Calculated properties

ordered Hf₀.₈Zr₀.₂S₂ (No. 12) / SevenNet-l3i5 (machine-learned potential) (remark: without LO-TO splitting) / top zone-centre optical mode 353 cm^-1
Ba2CaB2O6 (C2/m), -3% biaxial strain in the (001) plane, other dimensions held / HSEsol / calculated E_g 5.8 eV
cadmium dolomite (CdMgC₂O₆), -1.5% biaxial strain parallel to (0001) / PET-MAD-S 1.6 (machine-learned potential) / strain energy per atom 3.458 meV per atom / mean biaxial stress (tension positive) -3.673 GPa
Mn2AlAs3 (P-6m2), at 3 GPa / DFT-r2SCAN / magnetic moment per atom 1.1 μB per atom
Mo₂WTaSi₈ (No. 47), +0.75% biaxial strain parallel to (100) / DFT-r2SCAN / volume 14 Å^3/atom
Zr3S2Se2Te2 (C2/m) / DFT (LDA) / volume 25 Å^3/atom
ordered Si₀.₅Ge₀.₅ (No. 187) / DFT-PBEsol / volume 21 Å^3/atom
TiTaC2 (R-3m) / DFT-PBEsol / DOS near E_F (about ±0.2 eV) 0.292 states/eV per atom / average Fermi velocity 6.790 10⁵ m/s
CuPt-ordered Ga₀.₅Al₀.₅As, -1% biaxial strain parallel to (0001) / HSE06@PBE / calculated E_g 1.5 eV
zincite (zinc oxide), +1.5% [112̄0]/[0001] shear strain / DFT (LDA) (remark: doubtful) / mean clamped-ion dielectric constant 5.282; vs observed: unstrained ZnO (2H, P63mc): electronic permittivity 3.72
double perovskite Cs2AgInF6 (Fm-3m) / DFT-PBEsol / volume 18 Å^3/atom
CoPt2Al2 (Imm2) / EAM (force field) / volume 14 Å^3/atom